Calculated properties

PBEsol ΔSCF on r2SCAN+rVV10 geometries run on (101) surface of α-cristobalite SiO2 with a single-silanol density of 4.9 nm⁻², N atom (in a molecule with no bond to the surface; bonded to C and N; accepting an H bond from O) of intact adsorbed 1,2,4-triazole, adsorbed at a surface density of 0.61 × 10¹⁴ per cm² (remark: not checked against measurements) finished: core-level N 1s binding-energy shift (relative to N bonded to C and N in gaseous triazole) = 0.33 eV